Crystal & Space group & Case & Method & Remark & Result & measured \\
\hline
Ga$_{2}$IrTi$_{5}$ & I4/mmm & Al substitutional on Ga (Al$_\text{Ga}$), x_Al = 25% & DFT (r2SCAN) & - & D(E) averaged from about 0.4 eV below to about 0.4 eV above E$_{F}$ 0.766 states/eV per atom & - \\
ZnAgZr$_{4}$ & P4/mmm & neutral Zn-on-Zr antisite (Zn$_\text{Zr}$) (13-fold site), 24-atom supercell, elemental reference states & DFT (r2SCAN) & - & formation energy 0.15 eV & - \\
ZnRh$_{2}$Sr & - & thin (11$\bar{2}$0)-oriented layer, thickness: approx. 11 Å, indexing: ordered cell, substitution: Ru for outermost Rh & DFT (PBEsol) & - & D(E) averaged from about 0.2 eV below to about 0.2 eV above E$_{F}$ 1.125 states/eV per atom & - \\
(11$\bar{2}$0)-oriented Ti$_{4}$C$_{2}$SSe surface & P$\bar{6}$m2 & 6.4 Å thick film & DFT (LDA) & - & D(E) averaged from about 0.2 eV below to about 0.2 eV above E$_{F}$ 0.613 states/eV per atom & - \\
(100)-oriented RuTiSi surface & Pnma & 12.1 Å thick film & HISS & - & vacuum work function 4.63 eV & - \\
(001)-oriented Ti$_{3}$Ge surface & Cmcm & 9.1 Å thick film & MVS & - & vacuum work function 4.23 eV & - \\
(100)-oriented BiCuSF$_{2}$ surface & Cmcm & 7.7 Å thick film & hybrid DFT (HSE06) & - & mean nearest-neighbour (NN) spacing 2.183 angstrom; height difference between the highest and lowest nuclei in the film 6.654 angstrom; shortest interatomic distance 2.153 angstrom & - \\
Si$_{5}$Ge$_{2}$Sn$_{3}$ & Imm2 & P substitutional on Ge (P$_\text{Ge}$) (next to 4 Sn), substitution level 1/6 & vdW-DF2 & - & calculated maximum gap around the Fermi energy 0.247 eV; calculated highest occupied to lowest unoccupied eigenvalue gap 0.000 eV & - \\
Ag2Cu & Fmmm & (001) surface, 16.4 Å film & DFT (PBEsol) & - & vacuum work function 4.38 eV & - \\
SnZrS$_{4}$ & - & neutral Zr monovacancy (V$_\text{Zr}$) in a sheet, supercell of 36 atoms & DFT (r2SCAN) & doubtful & electron affinity 5.09 eV & - \\
NiPt$_{6}$Co$_{5}$ & Immm & neutral Pt monovacancy (V$_\text{Pt}$) (next to 6 Co, 2 Ni and 4 Pt), 36-atom supercell, elemental reference states & DFT (r2SCAN) & - & formation energy 2.07 eV & - \\
(110)-oriented MoWTa surface & I4mm & 13.5 Å thick film & EAM (force field) & - & surface formation energy 2.23 J/m^2 & - \\
HfNbPt14 & Cmmm & - & DFT (r2SCAN) & - & V/N 15.6 A^3/atom & - \\
HgZn5Te6 & R3 & neutral Te vacancy (site 1 of 4), 24-atom cell, from the pure elements & hybrid DFT (HSE06) & doubtful: it includes the strain energy of another functional's geometry & formation energy 1.93 eV & - \\
Al$_{2}$ScAg$_{3}$O$_{6}$ & C2/m & - & DFT (r2SCAN) & doubtful & hole effective mass (harmonic mean over directions) 2.340 m_0 & - \\
α-tungsten(VI) oxide & P4/nmm & - & HLE17 & doubtful & k (589 nm) 0.803 & - \\
BaAuP & P63/mmc & Sn substituting for P, 12.5% Sn & DFT (PBEsol) & - & D(E) averaged from about 0.4 eV below to about 0.4 eV above E$_{F}$ 0.245 states/eV per atom & - \\
Ca2SiTe3Se & Amm2 & - & mBEEF & doubtful: the cell and its end members may not have kept one structure & mixing energy relative to Ca$_{2}$SiSe$_{4}$ and Ca$_{2}$SiTe$_{4}$ in the Cmmm structure 37.18 meV/atom & - \\
Rh$_{3}$Ta$_{2}$ & Fdd2 & - & v2-sregTM & - & D(E) averaged from about 0.2 eV below to about 0.2 eV above E$_{F}$ 0.677 states/eV per atom & - \\
Bi$_{4}$UY$_{3}$ & Pm$\bar{3}$m & - & PBEsol+SOC & - & net magnetization 0.29 μ_B/atom & - \\
In$_{2}$FeTi$_{6}$ & P$\bar{6}$2m & - & WC & - & D(E) averaged from about 0.4 eV below to about 0.4 eV above E$_{F}$ 1.238 states/eV per atom & - \\
(110)-oriented W$_{2}$VSi$_{6}$ surface & I4/mmm & 4.5 Å thick film & hybrid DFT (HSE06) & doubtful: it includes the strain energy of another functional's geometry & surface formation energy 2.44 J/m^2 & - \\
strontium aluminum niobate (Sr$_{2}$AlNbO$_{6}$) & Fm$\bar{3}$m & - & HISS & - & calculated maximum gap around the Fermi energy 5.438 eV; calculated highest occupied to lowest unoccupied eigenvalue gap 5.438 eV & - \\
(010)-oriented alpha-rubidium telluride surface & - & 5.5 Å thick film & hybrid DFT (HSE06) & - & valence band maximum below the vacuum level 2.95 eV & Rb2Te (phase not stated): ionisation energy 3.7 eV (photoemission threshold) \\
SrMgCu2Si2 & P-3m1 & neutral H interstitial, 24-atom cell, from the pure elements & hybrid DFT (HSE06) & doubtful: it includes the strain energy of another functional's geometry & formation energy -0.35 eV & - \\
(100)-oriented Pb$_{3}$S$_{2}$Se surface & Immm & 6.3 Å thick film & PET-OMat-S (machine-learned potential) & - & surface formation energy 0.55 J/m^2 & - \\
TiHfSc$_{14}$ & Amm2 & neutral C at an interstitial site (C$_\text{i}$), 32-atom supercell, elemental reference states & r²SCAN+SOC & doubtful: it includes the strain energy of another functional's geometry & formation energy -1.55 eV & - \\
BiCoAsO$_{5}$ & P$\bar{1}$ & neutral Li at an interstitial site (Li$_\text{i}$), supercell of 32 atoms & r²SCAN+rVV10 & - & total spin magnetic moment of the cell 11 μ_B; highest spin moment of any atom 2.616 μ_B & - \\
CaZn & Pm-3m & (110) surface, 10.2 Å film & hybrid DFT (HSE06) & doubtful: it includes the strain energy of another functional's geometry & surface formation energy 0.68 J/m^2 & - \\
LaPd7 & Fm-3m & Y substituting for La, 1 in 4 & PET-OMat-S (machine-learned potential) & - & ΔE$_{sub}$ -0.16 eV & - \\
L11 CuPt & - & Au substitutional on Pt (Au$_\text{Pt}$), substitution level 1/16 & DFT (r2SCAN) & - & D(E) averaged from about 0.4 eV below to about 0.4 eV above E$_{F}$ 0.457 states/eV per atom & - \\
Al$_{5}$Cu$_{2}$Ag$_{2}$Ni & Cm & - & MS-PBEl & - & calculated E$_{gap}$ 0.00 eV & - \\